Simulation summary

Calculations on NaLuTe2 (R-3m) with DFT-HSE06 yield a theoretical smallest direct band-gap energy Eg,dir of 3.26 eV, a theoretical band gap in the presence of spin-orbit coupling of 1.61 eV, a mass density of 6.10 g/cm3 and a signed distance to the hull of all other phases (positive above) of -98 meV/atom.

Calculations on tetragonal Cu1 In3 P2 S2 (No. 115) with DFT-HSE06 yield a theoretical smallest direct band-gap energy Eg,dir of 1.03 eV and a theoretical band gap in the presence of spin-orbit coupling of 1.02 eV.

With DFT-HSE06, we obtain for tetragonal S1 Se3 Zn4 (No. 121) a theoretical smallest direct band-gap energy Eg,dir of 2.67 eV.

With DFT-HSE06, we obtain for ZnAl2O4 spinel (No. 227) a theoretical smallest direct band-gap energy Eg,dir of 5.99 eV.

Calculations on CuScSe2 (C2/m) with DFT-HSE06 yield a theoretical smallest direct band-gap energy Eg,dir of 1.56 eV and a theoretical band gap in the presence of spin-orbit coupling of 1.38 eV.

With DFT-HSE06, we obtain for tetragonal β-Bi2O3 a theoretical smallest direct band-gap energy Eg,dir of 2.86 eV, a theoretical band gap in the presence of spin-orbit coupling of 2.64 eV, a mass density of 8.73 g/cm3 and a signed distance to the hull of all other phases (positive above) of 12 meV/atom. Experimentally, it has a band gap of 2.58 eV (β, tetragonal) and a density of 9.17 g/cm³ (β, metastable phase).

With DFT-HSE06, we obtain for cubic Ge1 Se4 Y2 (No. 227) a theoretical smallest direct band-gap energy Eg,dir of 1.62 eV and a theoretical band gap in the presence of spin-orbit coupling of 1.57 eV.

Calculations on NaLuTi2O6 (Pmc21) with DFT-HSE06 yield a theoretical smallest direct band-gap energy Eg,dir of 4.60 eV and a theoretical band gap in the presence of spin-orbit coupling of 4.57 eV.

Calculations on orthorhombic Hf1 O5 Y2 (No. 62) with DFT-HSE06 yield a theoretical smallest direct band-gap energy Eg,dir of 5.32 eV, a theoretical band gap in the presence of spin-orbit coupling of 5.32 eV, a mass density of 6.63 g/cm3 and a signed distance to the hull of all other phases (positive above) of 36 meV/atom.

With DFT-HSE06, we obtain for Mg3SeS2 (P-3m1) a theoretical smallest direct band-gap energy Eg,dir of 3.90 eV and a theoretical band gap in the presence of spin-orbit coupling of 2.81 eV.

Calculations on rhombohedral O3 Sr1 Ti1 (No. 160) with DFT-HSE06 yield a theoretical smallest direct band-gap energy Eg,dir of 4.04 eV, a theoretical band gap in the presence of spin-orbit coupling of 3.56 eV, a mass density of 5.13 g/cm3 and a signed distance to the hull of all other phases (positive above) of -36 meV/atom. Measurements on O3 Sr1 Ti1 (Pm-3m) find a density of 5.13 g/cm³ (synthetic). Measurements on O3 Sr1 Ti1 (cubic perovskite, Pm-3m) find a smallest direct gap of 3.75 eV (Γ-Γ) and a band gap of 3.1 eV.

Calculations on BaMg2O3 (Immm) with DFT-HSE06 yield a theoretical smallest direct band-gap energy Eg,dir of 4.93 eV, a theoretical band gap in the presence of spin-orbit coupling of 4.70 eV, a mass density of 4.92 g/cm3 and a signed distance to the hull of all other phases (positive above) of 47 meV/atom.

With DFT-HSE06, we obtain for tetragonal Ag1 Al1 Se4 Si1 (No. 82) a theoretical smallest direct band-gap energy Eg,dir of 2.25 eV.

With DFT-HSE06, we obtain for trigonal Cu2 Ga1 In1 O4 (No. 164) a theoretical smallest direct band-gap energy Eg,dir of 3.02 eV, a theoretical band gap in the presence of spin-orbit coupling of 1.87 eV, a mass density of 6.32 g/cm3 and a signed distance to the hull of all other phases (positive above) of 53 meV/atom.

Calculations on alpha-Bi2Mo3O12 with DFT-HSE06 yield a theoretical smallest direct band-gap energy Eg,dir of 3.72 eV and a theoretical band gap in the presence of spin-orbit coupling of 3.46 eV. Experimentally, it has a band gap of 2.88 eV.

With DFT-HSE06, we obtain for CdZn2Se3 (Cc) a theoretical smallest direct band-gap energy Eg,dir of 2.02 eV and a theoretical band gap in the presence of spin-orbit coupling of 1.89 eV.